{"compound": "Föppl-structure LiO", "system": "under uniaxial strain of -0.5% in the [11-20] direction", "method": "PET-OMAD-S+D3(BJ) (machine-learned potential)", "directionally averaged lattice thermal conductivity κL at 300 K [W m⁻¹ K⁻¹]": 8.661, "κph(300 K) perpendicular to the c axis [W m⁻¹ K⁻¹]": 9.267, "κL,c(300 K) [W m⁻¹ K⁻¹]": 7.450, "direction-averaged lattice contribution to the thermal conductivity at 300 K with every element isotopically pure [W m⁻¹ K⁻¹]": 8.762}
{"compound": "CsAuPbTe2", "space_group": "Cmme", "system": "on the lattice of CsAuCdTe2", "method": "DFT (PBEsol)", "remark": "without LO-TO splitting", "maximum zone-center phonon frequency (no LO-TO splitting) [cm-1]": 196}